Computed values

## Rb2Ba2Te3 (space group I213)
HSE06 results
calculated direct gap Eg^dir: 2.93 eV

## CaScNiGa3 (space group I-4m2)
r2SCAN results
compression modulus: 68 GPa